Within transition-state theory on rev-vdW-DF2//r²SCAN+rVV10, the reaction GaMe3 → C3H8Ga* + H* (by C-H scission; GaMe3 = trimethylgallium) at a full inhibitor layer of (dimethylamino)trimethylsilane (bound by SiMe3(NMe2) → SiC5H14N* + ½ H2; 2.0 per nm²) on bare Mo(110) (1.54 nm² cell, gas at 10 Pa) (remark: not checked against measurements; from a constrained structure, not a true saddle; other bonds change too; the inhibitors move aside, over an unknown barrier; the top may be a constrained point on the way into the layer; with estimated vibrations) is found to have a common logarithm of the net per-site reaction rate in s⁻¹ at 150 °C, competition from other reactions ignored of -6.0, a common logarithm of the net per-site reaction rate in s⁻¹ at 250 °C, competition from other reactions ignored of -4.9 and a common logarithm of the net per-site reaction rate in s⁻¹ at 350 °C, competition from other reactions ignored of -4.1. An O atom (bonded to 2 In and 1 Ga at 1.81 to 2.20 Å) in a-In–Ga–Zn–O with cation ratio In:Ga:Zn = 2:2:1 (pristine structure from quench run 8) was studied in r2SCAN meta-GGA (remark: such values missed their lab check; a learned potential made the glass), where its ¹⁷O quadrupolar coupling constant C_Q equals 6.40 MHz and its asymmetry parameter of the nuclear quadrupole interaction equals 0.60. Off-center C_Si in Ru<sub>2</sub>Si (space group Pnma) was studied in r²SCAN + defect scattering theory (remark: not checked against measurements), where its average residual resistivity per at.% over crystal directions, dilute limit equals 20.8 μΩ cm per at.%, its Δρ<sub>0</sub>,a/c in the dilute limit equals 26.3 μΩ cm per at.%, its b-axis residual resistivity per atomic percent in the dilute limit equals 12.0 μΩ cm per at.% and its c-axis residual resistivity per atomic percent in the dilute limit equals 24.2 μΩ cm per at.%. NH<sub>2</sub> adsorbed on the hydroxylated bixbyite In<sub>2</sub>O<sub>3</sub> (111) surface (3.4 bridging OH nm⁻²) (molecularly adsorbed at 0.56 per nm²) was studied in r²SCAN+rVV10 (remark: a self-trapped state could be lower; the gap nearly closes, so it's sensitive to the cell and method; a bond of the surface opens), where its shortest bond from adsorbate N to surface In equals 2.27 Å, its shortest bond from adsorbate N to surface O equals 1.43 Å and its maximum change in N–H bond length upon adsorption equals -0.007 Å. Within CCSD(T)//ωB97X-D3(BJ), the gas-phase reaction MoO2Br2 + Si(CH3)(OSiH3)3 → MoO2(CH3)Br + SiBr(OSiH3)3 (second reactant: a molecular model of a methyl; surface modeled: a low-k organosilicate) (remark: not checked against measurements) is found to have a ΔH of reaction at 298 K of 42.9 kJ/mol. Within r2SCAN meta-GGA, orthorhombic antipolar Hf<sub>0.5</sub>Zr<sub>0.5</sub>O<sub>2</sub> (space group No. 61, Pbca) containing gadolinium on 12.5% and tantalum on 12.5% of its cation sites (fully relaxed Hf<sub>12</sub>Zr<sub>12</sub>Gd<sub>4</sub>Ta<sub>4</sub>O<sub>64</sub> supercell, one special quasi-random structure) (remark: not checked against measurements) is found to have a shortest lattice parameter of the pseudocubic cell of 5.056 Å, an intermediate axis length of the pseudocubic unit cell of 5.113 Å and a long-axis lattice parameter of the pseudocubic cell of 5.266 Å. the gas-phase dissociation HfH(NMe2)3⁻ → Hf(NMe2)3⁻ + H was studied in ωB97M-V//ωB97X-D3(BJ) (remark: not checked against measurements; more diffuse functions might bind the anion more; the ion is at best metastable), where its dissociation energy at 0 K equals 2.83 eV. the gas-phase reaction WO2I2 → WO2I + I was studied in rev-vdW-DF2//PBE0-D3(BJ) (remark: not checked against measurements), where its molar reaction enthalpy at 298 K equals 320.5 kJ/mol. LaAuBi<sub>2</sub> (space group P4/nmm) (r2SCAN lattice parameters and atomic positions) was studied in HSE06 + Boltzmann transport with a constant relaxation time (remark: the same calculation in r2SCAN missed its lab check on Hall coefficients for a constant mean free path; without dispersion, so weakly bound layers or chains may lie too far apart; may not be converged; so anisotropic that a polycrystal's value can lie far from the mean), where its ordinary Hall coefficient for B ∥ a and ω<sub>cτ</sub> ≪ 1 at 295 K (R<sub>H</sub> < 0 for electrons) equals -6.09 ×10⁻¹⁰ m³/C, its low-field ordinary R<sub>H</sub> (295 K, H ∥ c) equals -0.972 ×10⁻¹⁰ m³/C and its low-field ordinary Hall constant at 295 K, averaged over field directions (positive if hole-like) equals -4.39 ×10⁻¹⁰ m³/C. Within HSE06 + Boltzmann transport with a constant mean free path, D1a MoNi<sub>4</sub> (r2SCAN lattice parameters and atomic positions) (remark: the same calculation in r2SCAN missed its lab check) is found to have an apparent carrier density 1/(e·abs(⟨R<sub>H</sub>⟩)) at 295 K of 8.75 ×10²² cm⁻³ and a Hall mobility per nanometre of carrier mean free path (T = 295 K) of 0.625 cm2/V·s. Within HSE06 hybrid DFT, Li<sub>Hf</sub> in monoclinic hafnium oxide (space group P2<sub>1</sub>/c) (total magnetization (μB): 1 for q = 0, 0 for q = -1) (remark: such energies were too low in their lab check) is found to have a vertical photoluminescence energy for electron capture at charge 0 of 2.61 eV. Within rev-vdW-DF2, the reaction Si2* → 2 Si* on Si-terminated MnP-type RhSi(011) (axes b < a < c) is found to have a breaking Si–Si bond length in the transition state of 2.73 Å, a ν‡ (magnitude of the imaginary frequency, fixed slab) of 91 1/cm, a Bader charge on the adsorbate in the transition state (net) of 0.78 e and a ZPE difference between transition state and initial state of -0.01 eV. Fe<sub>Si</sub> in 3C-silicon carbide (space group F-43m) was studied in DD-RSH-CAM (remark: less sure for a partly filled d or f shell; a charge may not be stable; this method missed its lab check), where its (2+/+) defect level above the top of the valence band equals 0.02 eV and its (2+/+) defect level below the bottom of the conduction band equals 2.43 eV. P impurity at the (11-22) symmetric tilt boundary with [1-100] tilt axis in hexagonal close-packed Ru (areal solute density 1/0.95 nm⁻²) was studied in r2SCAN meta-GGA (remark: this method missed its lab check), where its segregation energy at the most stable site, relative to a substitutional site in bulk Ru (negative = favorable segregation) equals -0.64 eV. Within r²SCAN+rVV10, O vacancy near the amorphous ZrO<sub>2</sub>/amorphous Al<sub>2</sub>O<sub>3</sub> interface (0.1 Å into the amorphous Al2O3 from interface 1, total charge 0, reaction: the O vacancy + H2 → 2 H on its cations) (remark: one path at one site in one model; the H2 is bound to the site; a doubtful saddle; no saddle lies above both ends; not checked against measurements) is found to have an E<sub>a</sub>,rev of 1.36 eV. Within HISS + transition-state theory with r²SCAN prefactors, an O vacancy with one H inside, in amorphous GaZnO (cation ratio Ga:Zn = 5:1) (averaged across sites) (remark: a learned potential made the glass; not checked against measurements) is found to have a log10(rate/s⁻¹) at T = 100 °C, hydroxyl formation from H bound to metal, lowest-barrier hop, defect charge +1 of -5.4, a log10(rate/s⁻¹) at T = 250 °C, hydroxyl formation from H bound to metal, lowest-barrier hop, defect charge +1 of -0.2 and a log10(rate/s⁻¹) at T = 400 °C, hydroxyl formation from H bound to metal, lowest-barrier hop, defect charge +1 of 2.8. An In atom (bonded to 6 O; 2.57 Å from the defect) at interstitial H (charge +1; as a hydroxyl; nearest metals Zn at 2.3 Å, Zn at 2.5 Å, Zn at 2.5 Å, In at 2.6 Å and Ga at 2.7 Å) in a-In–Ga–Zn–O with cation ratio In:Ga:Zn = 1:1:4 was studied in LAK on r²SCAN geometries (remark: such values missed their lab check, which had only other elements; a learned potential made the glass), where its quadrupole coupling constant C_Q of ¹¹⁵In equals -193 MHz. Within HSE06 on r²SCAN geometries, an O atom (bonded to 2 In and 1 Zn at 1.87 to 2.08 Å) in a-In–Ga–Zn–O with cation ratio In:Ga:Zn = 4:2:3 (pristine structure from quench run 2) (remark: such values missed their lab check; a learned potential made the glass) is found to have a ¹⁷O quadrupolar coupling constant C_Q of 5.01 MHz. MeOH adsorbed on fluorinated β-Ga2O3(010), with 2.9 terminal F and 8.7 bridging F per nm² (coverage 0.73 per nm², intact) was studied in r²SCAN+rVV10 (remark: not checked against measurements; the surface is metastable, as it has a lower form), where its adsorption energy E<sub>ads</sub> (negative = exothermic) equals -1.85 eV. The Vac<sub>O</sub>–Vac<sub>Sn</sub> pair in tetragonal rutile tin dioxide (minimum-energy configuration at every charge state) was studied in r2SCAN meta-GGA (remark: not checked against measurements), where its algebraically smallest eigenvalue of P<sub>ij</sub>, the elastic dipole tensor, in the -2 charge state with E<sub>F</sub> at the valence-band edge (positive if the crystal expands) equals 2.6 eV, its P<sub>2</sub> (principal elastic dipole components ordered P<sub>1</sub> ≤ P<sub>2</sub> ≤ P<sub>3</sub>, positive = expansive), q = -2, E<sub>F</sub> = E<sub>VBM</sub> equals 5.4 eV and its P<sub>max</sub>(q = -2, E<sub>F</sub> = E<sub>VBM</sub>), largest eigenvalue of the elastic dipole tensor (positive = expansion) equals 14.6 eV. Within PBE0-D3(BJ)//ωB97X-D3(BJ), the gas-phase ion-pair formation e⁻ + RhCp(CO)(py) → RhCp(CO)⁻ + pyridine⁺ + e⁻ (py: pyridine) (remark: not checked against measurements) is found to have a thermodynamic threshold energy at 0 K of 8.95 eV. Within PBEsol on HSE06 geometries, Cd<sub>Si</sub> in diamond cubic silicon (space group Fd-3m) (charge 0, spin 1, about C3v symmetry, nucleus: Si with 3 Si at 2.31 to 2.34 Å and 1 Cd at 2.57 Å, with the most spin, mean of 3 alike) (remark: the ground state is unsure) is found to have an atomic spin population (Voronoi partitioning) of 0.204 electrons. Within r²SCAN+rVV10//rev-vdW-DF2, the reaction Rh(CH2CHCH2)* → Rh(CH2CHCH)* + H* on Rh(111) (remark: this method puts whole depositions too far uphill; the slab's lower magnetic state isn't used) is found to have a reaction energy E<sub>rxn</sub>, non-interacting separate adsorbates of -0.37 eV. the F⁻ + ZrF(OH)⁺ ion-pair channel of gas-phase ZrF<sub>2</sub>(OH) under electron impact was studied in PBE0-D3(BJ)//ωB97X-D3(BJ) (remark: not checked against measurements), where its thermodynamic threshold energy at 0 K equals 10.24 eV.